First-principles data

compound	space group	theory	shear modulus (Hill average) [GPa]	Young's modulus (Hill average) [GPa]	elastic constant C11 [GPa]	elastic constant C12 [GPa]	elastic constant C13 [GPa]	elastic constant C33 [GPa]
KMo2AgC2	#187	SevenNet-l3i5 (machine-learned potential)	36.53	97.10	160.0	87.73	48.11	167.8